First-principles data

r2SCAN+rVV10 run on La2AgSe (Cmcm) finished: C11 = 94.2 GPa, C12 = 29.0 GPa, C13 = 69.6 GPa, C22 = 103 GPa, C23 = 40.5 GPa, C33 = 95.7 GPa
r2SCAN run on Pd5SbTe (P4/mmm) finished: C11 = 170 GPa, C12 = 91.8 GPa, C13 = 128 GPa, C33 = 148 GPa, C44 = 52.7 GPa, C66 = 8.2 GPa
r2SCAN+U run on KFeMo2O8 (P-3m1) finished: C11 = 111 GPa, C12 = 50.1 GPa, C13 = 16.1 GPa, C33 = 40.2 GPa, C44 = 18.0 GPa, C14 = 2.1 GPa
r2SCAN run on TbIr4B4 (P42/n) finished: C16 = 40.9 GPa